At the r2SCAN+rVV10 level, triclinic PdTi2S6 (space group P-1, no. 2) shows a vibrational free energy at 50 K of 46 meV per atom, a vibrational free energy at 100 K of 43 meV per atom, a vibrational free energy at 200 K of 30 meV per atom, a vibrational free energy at 298 K of 8 meV per atom, a vibrational free energy at 600 K of -100 meV per atom and a vibrational free energy at 1000 K of -302 meV per atom.